Calculated properties

Within r²SCAN, Li2O2 [P-62m] (at 300 K) is found to have a median free path ℓ of the phonons that carry heat of 7.9 nm, a median speed of heat-carrying phonons of 6.6 km s⁻¹ and a median heat-carrier lifetime of 1.4 ps. Within r2SCAN+U, rhombohedral CrMn3La3SrO12 [R3] (T = 300 K) is found to have a median free path ℓ of the phonons that carry heat of 2.8 nm, a median speed of heat-carrying phonons of 2.4 km s⁻¹ and a median heat-carrier lifetime of 1.4 ps. Within r2SCAN+U, monoclinic Mn3Cd2O8 [C2/m] (T = 300 K) is found to have a median free path ℓ of the phonons that carry heat of 64 nm, a median speed of heat-carrying phonons of 3.3 km s⁻¹ and a median heat-carrier lifetime of 19 ps. orthorhombic HgPrCsSe3 [Cmcm] (T = 300 K) was studied in r2SCAN+rVV10, where its median free path ℓ of the phonons that carry heat equals 10 nm, its median speed of heat-carrying phonons equals 1.4 km s⁻¹ and its median heat-carrier lifetime equals 9.1 ps. Within r2SCAN+U, tetragonal spinel Mn2MgO4 (T = 300 K) is found to have a median free path ℓ of the phonons that carry heat of 100 nm, a median speed of heat-carrying phonons of 3.9 km s⁻¹ and a median heat-carrier lifetime of 21 ps. Within r²SCAN, monoclinic AuSbO4 [Cc] (T = 300 K) is found to have a median free path ℓ of the phonons that carry heat of 51 nm, a median speed of heat-carrying phonons of 2.8 km s⁻¹ and a median heat-carrier lifetime of 18 ps. Within r²SCAN, monoclinic Ca3K2Si3O10 [C2/c] (T = 300 K) is found to have a median free path ℓ of the phonons that carry heat of 3.8 nm, a median speed of heat-carrying phonons of 2.9 km s⁻¹ and a median heat-carrier lifetime of 1.4 ps. orthorhombic La3NS3 [Pnma] (T = 300 K) was studied in r²SCAN, where its median free path ℓ of the phonons that carry heat equals 15 nm, its median speed of heat-carrying phonons equals 1.9 km s⁻¹ and its median heat-carrier lifetime equals 8.2 ps. Within r²SCAN, brizziite (NaSbO3) (T = 300 K) is found to have a median free path ℓ of the phonons that carry heat of 40 nm, a median speed of heat-carrying phonons of 3.3 km s⁻¹ and a median heat-carrier lifetime of 12 ps. Within r²SCAN, Mg2SeS [P3m1] (at 300 K) is found to have a median free path ℓ of the phonons that carry heat of 78 nm, a median speed of heat-carrying phonons of 2.5 km s⁻¹ and a median heat-carrier lifetime of 31 ps. Within r²SCAN, orthorhombic Y2S3 [Pnma] (T = 300 K) is found to have a median free path ℓ of the phonons that carry heat of 21 nm, a median speed of heat-carrying phonons of 2.8 km s⁻¹ and a median heat-carrier lifetime of 6.6 ps. Tb2O3 [Ia-3] (at 600 K) was studied in r²SCAN, where its median free path ℓ of the phonons that carry heat equals 67 nm, its median speed of heat-carrying phonons equals 2.6 km s⁻¹ and its median heat-carrier lifetime equals 22 ps. tetragonal Rh5Ta4Sb5 [I-4] (T = 300 K) was studied in r²SCAN, where its median free path ℓ of the phonons that carry heat equals 130 nm, its median speed of heat-carrying phonons equals 2.4 km s⁻¹ and its median heat-carrier lifetime equals 44 ps. B19 AuTi [Pmma] (T = 300 K) was studied in r²SCAN, where its median free path ℓ of the phonons that carry heat equals 24 nm, its median speed of heat-carrying phonons equals 2.0 km s⁻¹ and its median heat-carrier lifetime equals 13 ps. orthorhombic NaP [P212121] (T = 300 K) was studied in r²SCAN, where its median free path ℓ of the phonons that carry heat equals 5.9 nm, its median speed of heat-carrying phonons equals 2.1 km s⁻¹ and its median heat-carrier lifetime equals 2.8 ps. triclinic TaCa4N4 [P-1] (T = 300 K) was studied in r²SCAN, where its median free path ℓ of the phonons that carry heat equals 39 nm, its median speed of heat-carrying phonons equals 3.4 km s⁻¹ and its median heat-carrier lifetime equals 12 ps.